Calculations on a neutral Cu_i center in NiAg2CuO4 (P2/m, No. 10) (32-atom supercell, elemental reference states) with HSE06 hybrid DFT (remark: doubtful: it includes the strain energy of another functional's geometry) yield an energy of formation of 1.6 eV.
Calculations on a neutral Zn_Cd center in CdZn3S3Se (Amm2, No. 38) (32-atom supercell, elemental reference states) with r2SCAN+D3(BJ) yield an energy of formation of -0.6 eV.
Calculations on Te substituting for I (next to 1 Li and 2 Sc) in LiScI4 (C2/m) (1 in 24) with r2SCAN+D3(BJ) yield a ΔE_sub of 1.9 eV.
Calculations on a neutral Al_Sb center (site 7 of 7) in Ga7AlAsSb7 (R3m, No. 160) (supercell of 48 atoms) with r2SCAN meta-GGA yield an avg. 1NN radial relaxation around the defect (+ outward, − inward) of -0.128 angstrom and a largest displacement magnitude among host-lattice atoms of 0.134 angstrom.
Calculations on a neutral V_Se center (site 2 of 5) in Sb2SnSe5 (P1, No. 1) (supercell of 32 atoms) with PBEsol+D3 yield a theoretical largest spacing between adjacent energy levels near the Fermi level of 1.215 eV and a theoretical HOMO-LUMO gap of 1.215 eV.
Calculations on In4N2PSb (P1, No. 1) with r2SCAN meta-GGA yield an a-axis length of 3.831 angstrom, a lattice constant b of 6.922 angstrom, a unit-cell parameter c of 7.052 angstrom, a volumetric mass density of 5.974 g cm⁻³, a ⟨d_NN⟩ of 2.304 angstrom and an average nearest-neighbor distance around Sb (CN = 4) of 2.752 angstrom.
Calculations on S substituting for Te (site 2 of 3) in Cd3SeTe2 (P-4m2) (1 in 8) with DD-PBE0 yield a theoretical largest spacing between adjacent energy levels near the Fermi level of 1.288 eV and a theoretical HOMO-LUMO gap of 1.288 eV.
Calculations on a (111) film of Rb2ZrBr6 (about 12 Å thick, orientation given in the ordered crystal's axes, with cesium in place of the outermost rubidium) with PBEsol+SOC yield an ionization potential (IP) of 6.1 eV.
Calculations on Ta2MoWSe8 (Pm, No. 6) with vdW-DF2 yield a D(E) averaged from about 0.4 eV below to about 0.4 eV above E_F of 0.386 states/eV per atom.
Calculations on a neutral Cu_Co center in Ag3CuCo2Sn2 (R-3m, No. 166) (supercell of 32 atoms) with DFT (PBEsol) yield a D(E) averaged from about 0.4 eV below to about 0.4 eV above E_F of 0.602 states/eV per atom and a spin polarization near E_F of -3.84 %.
Calculations on a neutral V_Hf center in HfTi5C3 (C2/m, No. 12) (supercell of 36 atoms) with HSE06 hybrid DFT yield a D(E) averaged from about 0.4 eV below to about 0.4 eV above E_F of 0.467 states/eV per atom.
With r2SCAN meta-GGA, we obtain for D022 NbAl3 (I4/mmm) an a-axis length of 3.831 angstrom and a unit-cell parameter c of 8.568 angstrom. Experimentally, it has a = 3.845, c = 8.601 Å (D0_22).
With TASK, we obtain for a Bi_Ge center in Sr2ZrGeO6 (Fm-3m, No. 225) (1 in every 4 substituted) (remark: doubtful: the cell's symmetry or starting geometry may have kept it from a lower structure) a net spin magnetisation per cell of 0.407 Bohr magnetons and a largest local spin magnetic moment μ_spin of 0.112 Bohr magnetons.
Calculations on a neutral V_As center (4-fold site) in Al3B3P4As2 (P3m1, No. 156) (48-atom supercell, elemental reference states) with r2SCAN meta-GGA yield an energy of formation of 1.8 eV.
With HSE06 hybrid DFT, we obtain for Sn2SiTeSe2S (Cm, No. 8) a volumetric mass density of 4.279 g cm⁻³, a ⟨d_NN⟩ of 2.383 angstrom, an a-axis length of 10.07 angstrom, a lattice constant b of 7.902 angstrom, a unit-cell parameter c of 6.464 angstrom and a lattice angle β of the conventional cell of 118.4 deg.
Calculations on a neutral Ta-on-W antisite in Zr2TaWC4 (P2/m) (32-atom cell) with HSE06 hybrid DFT yield a D(E) averaged from about 0.4 eV below to about 0.4 eV above E_F of 0.238 states/eV per atom.
Calculations on the (11-20) surface of Mg3Y2Au4 (P-3m1) (9.5 Å film) with HSE06 hybrid DFT yield a work function Φ of 3.6 eV.
Calculations on a neutral V_S center (site 4 of 5) in Pb3Cd3S5Se (P1, No. 1) (supercell of 24 atoms) with DFT-LDA yield a theoretical largest spacing between adjacent energy levels near the Fermi level of 0.495 eV and a theoretical HOMO-LUMO gap of 0.495 eV.
Calculations on Zn6S2SeTe3 (Cm) with OFR2 yield a cell volume per atom of 24 A^3/atom.
With DFT (PBEsol), we obtain for a (100) slab of VFePt2 (Pmmn, No. 59) (film thickness 4.3 Å) (remark: doubtful) a magnetization M of 0.4 μB per atom.
With DFT (PBEsol), we obtain for a Cd_Al center (site 3 of 4) in GaAl2N2As (P3m1, No. 156) (1 in every 16 substituted) a D(E) averaged from about 0.4 eV below to about 0.4 eV above E_F of 0.097 states/eV per atom.
Calculations on a (110) slab of TiCoNiGa (F-43m, No. 216) (film thickness 4.1 Å) with r2SCAN meta-GGA yield a magnetization M of 0.0 μB per atom.
With HSE06 hybrid DFT, we obtain for a (10-10) slab of Ba2MgF6 (P-3m1, No. 164) (film thickness 14.9 Å) a theoretical VBM–CBM gap of 6.7 eV.
Calculations on a (100) slab of Cs2TlCl5 (I4mm, No. 107) (film thickness 15.4 Å) with DFT (PBEsol) yield an ionization potential (IP) of 7.2 eV.
Calculations on a (110) slab of Ca5Pd4Au (P4/mmm, No. 123) (film thickness 9.9 Å) with HSE06 hybrid DFT (remark: doubtful: it includes the strain energy of another functional's geometry) yield a surface energy γ of 0.7 J m⁻².
With vdW-DF-cx, we obtain for a (100) slab of Mg2Pd3Zn4 (C2/m, No. 12) (film thickness 8.3 Å) a theoretical VBM–CBM gap of 0.0 eV.
With v2-sregTM, we obtain for strontium titanate (R-3, No. 148) a theoretical minimum direct band gap of 3.932 eV. When SrTiO3 (Pm-3m) is measured, the smallest direct gap is 3.74 eV (photoelectrolysis quantum efficiency).
With MS1, we obtain for a neutral H_i center in Ag8P (I4/mmm, No. 139) (Ag-rich limit, 27-atom supercell) (remark: doubtful: it includes the strain energy of another functional's geometry) an energy of formation of 0.8 eV.
With DFT-LDA, we obtain for a Ta_Ca center in SrCaGaSi (Amm2, No. 38) (1 in every 7 substituted) (remark: doubtful: it includes the strain energy of another functional's geometry) a ΔE_sub of 2.9 eV.
With r2SCAN+D3(BJ)-ATM+SOC, we obtain for the (110) surface of LiNbOsSn (F-43m) (6.7 Å film) a work function Φ of 3.9 eV.
Calculations on NaF3 (R-3m, No. 166) with DFT (PBEsol) (remark: doubtful) yield a harmonic average of the effective mass of holes over crystal directions of 4.974 mₑ.
Calculations on YbPd2Si (Pnma, No. 62) with DFT (PBEsol) yield an E_form of -0.9 eV/atom.